First-principles data

Compound  Space group  Method  Remark  Result  experimental value
double perovskite Sr₂MnMoO₆  #14  r²SCAN+U  without scattering by spins  κph,a (300 K, r2SCAN+U BTE) 2.41 W/mK; r2SCAN+U phonon thermal conductivity in the b direction at 300 K from the Boltzmann transport equation 2.35 W/mK; c-axis lattice thermal conductivity at 300 K from the Boltzmann transport equation with r2SCAN+U 2.61 W/mK; largest principal value of the r2SCAN+U BTE lattice thermal conductivity tensor at 300 K 2.65 W/mK; average κL at 300 K without isotope scattering (r2SCAN+U, phonon BTE) 2.47 W/mK  -
CrVMoO₇  #2  r²SCAN+U  without scattering by spins  κph,a (300 K, r2SCAN+U BTE) 3.03 W/mK; r2SCAN+U phonon thermal conductivity in the b direction at 300 K from the Boltzmann transport equation 2.16 W/mK; c-axis lattice thermal conductivity at 300 K from the Boltzmann transport equation with r2SCAN+U 2.32 W/mK; largest principal value of the r2SCAN+U BTE lattice thermal conductivity tensor at 300 K 3.11 W/mK; average κL at 300 K without isotope scattering (r2SCAN+U, phonon BTE) 2.51 W/mK  -
Hf₂MoO₆  #2  r²SCAN+U  without scattering by spins  κph,a (300 K, r2SCAN+U BTE) 25.12 W/mK; r2SCAN+U phonon thermal conductivity in the b direction at 300 K from the Boltzmann transport equation 15.60 W/mK; c-axis lattice thermal conductivity at 300 K from the Boltzmann transport equation with r2SCAN+U 18.23 W/mK; largest principal value of the r2SCAN+U BTE lattice thermal conductivity tensor at 300 K 25.14 W/mK; average κL at 300 K without isotope scattering (r2SCAN+U, phonon BTE) 19.62 W/mK  -
alpha-nickel molybdate  -  r²SCAN+U  without scattering by spins  κph,a (300 K, r2SCAN+U BTE) 5.18 W/mK; r2SCAN+U phonon thermal conductivity in the b direction at 300 K from the Boltzmann transport equation 4.29 W/mK; c-axis lattice thermal conductivity at 300 K from the Boltzmann transport equation with r2SCAN+U 5.57 W/mK; largest principal value of the r2SCAN+U BTE lattice thermal conductivity tensor at 300 K 5.60 W/mK; average κL at 300 K without isotope scattering (r2SCAN+U, phonon BTE) 5.06 W/mK  -
NiSb₂O₄  #135  r²SCAN+U+rVV10  without scattering by spins  κph,a (300 K, r2SCAN+U BTE) 2.46 W/mK; r2SCAN+U phonon thermal conductivity in the b direction at 300 K from the Boltzmann transport equation 2.46 W/mK; c-axis lattice thermal conductivity at 300 K from the Boltzmann transport equation with r2SCAN+U 3.12 W/mK; average κL at 300 K without isotope scattering (r2SCAN+U, phonon BTE) 2.71 W/mK; largest principal value of the r2SCAN+U BTE lattice thermal conductivity tensor at 300 K 3.12 W/mK  -
Zn₂W₃O₈  #186  r²SCAN+U  -  κph,a (300 K, r2SCAN+U BTE) 14.49 W/mK; r2SCAN+U phonon thermal conductivity in the b direction at 300 K from the Boltzmann transport equation 14.49 W/mK; c-axis lattice thermal conductivity at 300 K from the Boltzmann transport equation with r2SCAN+U 6.93 W/mK; largest principal value of the r2SCAN+U BTE lattice thermal conductivity tensor at 300 K 14.49 W/mK; MFP above which phonons contribute half of κL at 300 K from the Boltzmann transport equation with r²SCAN+U 87.4 nm; average κL at 300 K without isotope scattering (r2SCAN+U, phonon BTE) 12.11 W/mK  -
Cu2MoO5  C2/m  r²SCAN+U  without scattering by spins  κph,a (300 K, r2SCAN+U BTE) 2.24 W/mK; r2SCAN+U phonon thermal conductivity in the b direction at 300 K from the Boltzmann transport equation 1.44 W/mK; c-axis lattice thermal conductivity at 300 K from the Boltzmann transport equation with r2SCAN+U 1.31 W/mK; largest principal value of the r2SCAN+U BTE lattice thermal conductivity tensor at 300 K 3.35 W/mK; average κL at 300 K without isotope scattering (r2SCAN+U, phonon BTE) 2.00 W/mK  -
spinel nickel germanate  -  r²SCAN+U  without scattering by spins  κph,a (300 K, r2SCAN+U BTE) 37.18 W/mK; r2SCAN+U phonon thermal conductivity in the b direction at 300 K from the Boltzmann transport equation 37.18 W/mK; c-axis lattice thermal conductivity at 300 K from the Boltzmann transport equation with r2SCAN+U 37.18 W/mK; largest principal value of the r2SCAN+U BTE lattice thermal conductivity tensor at 300 K 37.18 W/mK; average κL at 300 K without isotope scattering (r2SCAN+U, phonon BTE) 38.44 W/mK  -
Ba₆YMn(BO₃)₆  #2  r²SCAN+U  without scattering by spins  κph,a (300 K, r2SCAN+U BTE) 2.14 W/mK; r2SCAN+U phonon thermal conductivity in the b direction at 300 K from the Boltzmann transport equation 2.20 W/mK; c-axis lattice thermal conductivity at 300 K from the Boltzmann transport equation with r2SCAN+U 2.13 W/mK; largest principal value of the r2SCAN+U BTE lattice thermal conductivity tensor at 300 K 2.41 W/mK; average κL at 300 K without isotope scattering (r2SCAN+U, phonon BTE) 2.22 W/mK  -
potassium chromite (KCrO₂)  #194  r²SCAN+U  without scattering by spins  κph,a (300 K, r2SCAN+U BTE) 28.44 W/mK; r2SCAN+U phonon thermal conductivity in the b direction at 300 K from the Boltzmann transport equation 28.44 W/mK; c-axis lattice thermal conductivity at 300 K from the Boltzmann transport equation with r2SCAN+U 13.73 W/mK; largest principal value of the r2SCAN+U BTE lattice thermal conductivity tensor at 300 K 28.44 W/mK; average κL at 300 K without isotope scattering (r2SCAN+U, phonon BTE) 24.21 W/mK  -
Bi₂MnScO₆  #15  r²SCAN+U  without scattering by spins  κph,a (300 K, r2SCAN+U BTE) 2.48 W/mK; r2SCAN+U phonon thermal conductivity in the b direction at 300 K from the Boltzmann transport equation 1.97 W/mK; c-axis lattice thermal conductivity at 300 K from the Boltzmann transport equation with r2SCAN+U 2.59 W/mK; largest principal value of the r2SCAN+U BTE lattice thermal conductivity tensor at 300 K 2.59 W/mK; average κL at 300 K without isotope scattering (r2SCAN+U, phonon BTE) 2.34 W/mK  -
LaCrSbO₆  #9  r²SCAN+U  without scattering by spins  κph,a (300 K, r2SCAN+U BTE) 4.91 W/mK; r2SCAN+U phonon thermal conductivity in the b direction at 300 K from the Boltzmann transport equation 4.63 W/mK; c-axis lattice thermal conductivity at 300 K from the Boltzmann transport equation with r2SCAN+U 3.98 W/mK; largest principal value of the r2SCAN+U BTE lattice thermal conductivity tensor at 300 K 4.91 W/mK; average κL at 300 K without isotope scattering (r2SCAN+U, phonon BTE) 4.52 W/mK  -
YMg₃₀NiO₃₂  #123  r²SCAN+U  without scattering by spins  κph,a (300 K, r2SCAN+U BTE) 15.22 W/mK; r2SCAN+U phonon thermal conductivity in the b direction at 300 K from the Boltzmann transport equation 15.22 W/mK; c-axis lattice thermal conductivity at 300 K from the Boltzmann transport equation with r2SCAN+U 16.65 W/mK; largest principal value of the r2SCAN+U BTE lattice thermal conductivity tensor at 300 K 16.65 W/mK; average κL at 300 K without isotope scattering (r2SCAN+U, phonon BTE) 16.02 W/mK  -
magnesium orthovanadate (Mg₃V₂O₈)  #64  r²SCAN+U+rVV10  -  κph,a (300 K, r2SCAN+U BTE) 10.47 W/mK; r2SCAN+U phonon thermal conductivity in the b direction at 300 K from the Boltzmann transport equation 9.27 W/mK; c-axis lattice thermal conductivity at 300 K from the Boltzmann transport equation with r2SCAN+U 11.65 W/mK; r2SCAN+U BTE 4ph share of heat-carrying phonon scattering at T = 300 K 3.2 %; MFP above which phonons contribute half of κL at 300 K from the Boltzmann transport equation with r²SCAN+U 45.6 nm; average κL at 300 K without isotope scattering (r2SCAN+U, phonon BTE) 10.52 W/mK  -
CuNb2O6  Pbcn  r²SCAN+U  without scattering by spins  κph,a (300 K, r2SCAN+U BTE) 3.35 W/mK; r2SCAN+U phonon thermal conductivity in the b direction at 300 K from the Boltzmann transport equation 5.11 W/mK; c-axis lattice thermal conductivity at 300 K from the Boltzmann transport equation with r2SCAN+U 4.96 W/mK; largest principal value of the r2SCAN+U BTE lattice thermal conductivity tensor at 300 K 5.11 W/mK; average κL at 300 K without isotope scattering (r2SCAN+U, phonon BTE) 4.51 W/mK  -
AlCrO₃  #15  r²SCAN+U  without scattering by spins  κph,a (300 K, r2SCAN+U BTE) 30.54 W/mK; r2SCAN+U phonon thermal conductivity in the b direction at 300 K from the Boltzmann transport equation 30.08 W/mK; c-axis lattice thermal conductivity at 300 K from the Boltzmann transport equation with r2SCAN+U 34.70 W/mK; largest principal value of the r2SCAN+U BTE lattice thermal conductivity tensor at 300 K 35.15 W/mK; average κL at 300 K without isotope scattering (r2SCAN+U, phonon BTE) 31.12 W/mK  -
MgScTi(PO₄)₃  #161  r²SCAN+U  -  κph,a (300 K, r2SCAN+U BTE) 2.39 W/mK; r2SCAN+U phonon thermal conductivity in the b direction at 300 K from the Boltzmann transport equation 2.39 W/mK; c-axis lattice thermal conductivity at 300 K from the Boltzmann transport equation with r2SCAN+U 2.16 W/mK; largest principal value of the r2SCAN+U BTE lattice thermal conductivity tensor at 300 K 2.39 W/mK; MFP above which phonons contribute half of κL at 300 K from the Boltzmann transport equation with r²SCAN+U 19.6 nm; average κL at 300 K without isotope scattering (r2SCAN+U, phonon BTE) 2.31 W/mK  -
LiNi₃O₄  #12  r²SCAN+U  without scattering by spins  κph,a (300 K, r2SCAN+U BTE) 9.85 W/mK; r2SCAN+U phonon thermal conductivity in the b direction at 300 K from the Boltzmann transport equation 10.97 W/mK; c-axis lattice thermal conductivity at 300 K from the Boltzmann transport equation with r2SCAN+U 11.73 W/mK; largest principal value of the r2SCAN+U BTE lattice thermal conductivity tensor at 300 K 11.99 W/mK; average κL at 300 K without isotope scattering (r2SCAN+U, phonon BTE) 10.90 W/mK  -
Cu₃O₂(BO₃)  #14  r²SCAN+U  without scattering by spins  κph,a (300 K, r2SCAN+U BTE) 4.15 W/mK; r2SCAN+U phonon thermal conductivity in the b direction at 300 K from the Boltzmann transport equation 5.05 W/mK; c-axis lattice thermal conductivity at 300 K from the Boltzmann transport equation with r2SCAN+U 5.40 W/mK; largest principal value of the r2SCAN+U BTE lattice thermal conductivity tensor at 300 K 5.95 W/mK; average κL at 300 K without isotope scattering (r2SCAN+U, phonon BTE) 4.94 W/mK  -
double perovskite La₂MgZrO₆  -  r²SCAN+U  -  κph,a (300 K, r2SCAN+U BTE) 4.08 W/mK; r2SCAN+U phonon thermal conductivity in the b direction at 300 K from the Boltzmann transport equation 3.18 W/mK; c-axis lattice thermal conductivity at 300 K from the Boltzmann transport equation with r2SCAN+U 3.78 W/mK; largest principal value of the r2SCAN+U BTE lattice thermal conductivity tensor at 300 K 4.08 W/mK; MFP above which phonons contribute half of κL at 300 K from the Boltzmann transport equation with r²SCAN+U 54.2 nm; average κL at 300 K without isotope scattering (r2SCAN+U, phonon BTE) 3.65 W/mK  -
LaMoO₃  #62  r²SCAN+U  without scattering by spins  κph,a (300 K, r2SCAN+U BTE) 5.28 W/mK; r2SCAN+U phonon thermal conductivity in the b direction at 300 K from the Boltzmann transport equation 4.97 W/mK; c-axis lattice thermal conductivity at 300 K from the Boltzmann transport equation with r2SCAN+U 5.39 W/mK; largest principal value of the r2SCAN+U BTE lattice thermal conductivity tensor at 300 K 5.39 W/mK; average κL at 300 K without isotope scattering (r2SCAN+U, phonon BTE) 5.26 W/mK  -
double perovskite Ba₂MnMoO₆  -  r²SCAN+U  without scattering by spins  κph,a (300 K, r2SCAN+U BTE) 3.60 W/mK; r2SCAN+U phonon thermal conductivity in the b direction at 300 K from the Boltzmann transport equation 3.60 W/mK; c-axis lattice thermal conductivity at 300 K from the Boltzmann transport equation with r2SCAN+U 3.60 W/mK; largest principal value of the r2SCAN+U BTE lattice thermal conductivity tensor at 300 K 3.60 W/mK; average κL at 300 K without isotope scattering (r2SCAN+U, phonon BTE) 3.62 W/mK  -
Mg₂VSbO₆  #146  r²SCAN+U  without scattering by spins  κph,a (300 K, r2SCAN+U BTE) 12.89 W/mK; r2SCAN+U phonon thermal conductivity in the b direction at 300 K from the Boltzmann transport equation 12.89 W/mK; c-axis lattice thermal conductivity at 300 K from the Boltzmann transport equation with r2SCAN+U 13.19 W/mK; largest principal value of the r2SCAN+U BTE lattice thermal conductivity tensor at 300 K 13.19 W/mK; average κL at 300 K without isotope scattering (r2SCAN+U, phonon BTE) 13.10 W/mK  -
calcite-type magnesium carbonate  -  r²SCAN+U  -  κph,a (300 K, r2SCAN+U BTE) 17.79 W/mK; r2SCAN+U phonon thermal conductivity in the b direction at 300 K from the Boltzmann transport equation 17.79 W/mK; c-axis lattice thermal conductivity at 300 K from the Boltzmann transport equation with r2SCAN+U 17.67 W/mK; largest principal value of the r2SCAN+U BTE lattice thermal conductivity tensor at 300 K 17.79 W/mK; MFP above which phonons contribute half of κL at 300 K from the Boltzmann transport equation with r²SCAN+U 21.8 nm; average κL at 300 K without isotope scattering (r2SCAN+U, phonon BTE) 18.21 W/mK  thermal conductivity = 5.83 W/(m K) (magnesite, polycrystal, 298 K), thermal conductivity = 5.84 W/(m K) (magnesite, 293 K)